Simulation summary

the H interstitial at the a-SiO2/a-InGaZnO4 interface, structural model 2 (on the a-InGaZnO4 side, 3.5 Å from interface 2, bonds: 1 O at charge +1, 1 Ga and 1 In at charge -1) was studied in TASK (remark: one site in one model; shallow levels aren't counted; its depth differs with its charge), where its stable charge across the gap of amorphous InGaZnO4 equals 1 e.